Calculated properties

tetragonal Sn2TiO4 in P42/mbc was studied in LAK (remark: doubtful: it includes the strain energy of another functional's geometry), where its ΔH_f equals -2.3 eV/atom. Within r²SCAN, Cr2Pd4AgAu in I4/mmm is found to have a ΔH_f of -0.1 eV/atom. Within HSE, monoclinic La3Pt4Ge2 in C2/m (remark: doubtful: it includes the strain energy of another functional's geometry) is found to have a ΔH_f of -1.2 eV/atom. Within PET-OMat-S (machine-learned potential), tetragonal Ba2Cu3NiP8 in P-4m2 is found to have a ΔH_f of -0.5 eV/atom. Within MS2, monoclinic ZrNb2V3Ir2 in C2 (remark: doubtful: it includes the strain energy of another functional's geometry) is found to have a ΔH_f of -0.4 eV/atom. Within optB86b-vdW, rhombohedral Sc2Ag2C in R-3m (remark: doubtful: it includes the strain energy of another functional's geometry) is found to have a ΔH_f of -0.4 eV/atom. Within GGA-PBEsol, tetragonal RbSrCl2Br in P4/mbm is found to have a ΔH_f of -2.2 eV/atom. Within HSE, tetragonal Rb2PdH2 in I4/mmm is found to have a ΔH_f of -0.3 eV/atom. tetragonal Ti6C2N in P42/mnm was studied in MS-PBEl (remark: doubtful: it includes the strain energy of another functional's geometry), where its ΔH_f equals -0.9 eV/atom. Within HSE, TiPdCuIn in F-43m (remark: doubtful: it includes the strain energy of another functional's geometry) is found to have a ΔH_f of -0.5 eV/atom. Within GGA-PBEsol, GeSi8C in R3m is found to have a ΔH_f of 0.2 eV/atom. monoclinic Ni5Co6 in C2/m was studied in HSE (remark: doubtful: it includes the strain energy of another functional's geometry), where its ΔH_f equals -0.1 eV/atom. Within PET-OMat-S (machine-learned potential), Pd5Te in C2/m is found to have a ΔH_f of -0.2 eV/atom. Within r²SCAN, hexagonal FrScSe2 in P63/mmc is found to have a ΔH_f of -1.8 eV/atom. monoclinic In2MnHfTiS6 in C2 was studied in r²SCAN, where its ΔH_f equals -1.2 eV/atom. orthorhombic KCuS in Pnma was studied in r2SCAN+D3(BJ)-ATM, where its ΔH_f equals -0.9 eV/atom. Within SevenNet-l3i5 (machine-learned potential), orthorhombic LaSeO in Cmce is found to have a ΔH_f of -2.6 eV/atom. Within SCAN, monoclinic Ge5Si in P21/m (remark: doubtful: it includes the strain energy of another functional's geometry) is found to have a ΔH_f of 0.0 eV/atom. Within GGA-PBEsol, tetragonal AuAl in I4/mcm is found to have a ΔH_f of -0.3 eV/atom. As measured, AuAl (phase not stated) has a formation enthalpy of -18.5 kcal/mol (298 K). monoclinic Cd3Hg5Be2S2Te8 in Pm was studied in PET-OMAD-S (machine-learned potential), where its ΔH_f equals -0.2 eV/atom. Within r²SCAN, a two-dimensional structure of rhombohedral VMn3Te8 in R-3m (1 monolayer) (remark: doubtful: it includes the strain energy of another functional's geometry) is found to have a ΔH_f of -0.4 eV/atom. Within r²SCAN, monoclinic Hf3ZrZn2In5 in Pm is found to have a ΔH_f of -0.3 eV/atom. Within GGA-PBEsol, monoclinic PtBrCl2 in C2/c is found to have a ΔH_f of -0.5 eV/atom. Mg4Zr4PdAu3In4 in P-43m was studied in GGA-PBEsol, where its ΔH_f equals -0.4 eV/atom.